When the (11-20) surface of TaWMo (P3m1) (11.3 Å film) is calculated with PBE, the mean NN distance is 2.707 Å, the separation of the film's two opposite outermost atomic planes is 9.106 Å and the closest atom–atom distance is 2.661 Å. When tin at the nitrogen position in Ga₂NAs (R3m, rhombohedral) (1 in 7) is calculated with MACE-MPA-0 (machine-learned potential), the substitutional energy is 0.68 eV. When bulk In2O3 (corundum (α), R-3c) is measured, the optical gap is 3.7 eV. We ran PBE0@PBE on the (0001) surface plane of rhombohedral diindium trioxide (9.8 Å film) and found that its calculated energy gap is 3.39 eV. When the (101̄0) surface plane of HfTi₂N₃ (P3̄m1, trigonal) (5.3 Å film) is calculated with PBEsol, the E_vac − EF is 4.13 eV. When Ni₃In₂Sb₂ (C2/m, monoclinic) is calculated with PET-OMat-S (machine-learned potential) (remark: without LO-TO splitting), the top zone-centre optical mode is 220 cm^-1. We ran PBE on SrIn₂SbP (P6₃mc, hexagonal) and found that its V/N is 31.0 Å³/atom. When a neutral S vacancy in B2CS (R3m) (28-atom cell, from the pure elements) is calculated with SevenNet-0 (machine-learned potential), the defect formation enthalpy ΔHf is 1.75 eV. We ran PBE on the (11-20) surface of Al4C2Si (R-3m) (8.9 Å film) and found that its DOS within ~0.2 eV of EF is 0.073 states/eV per atom.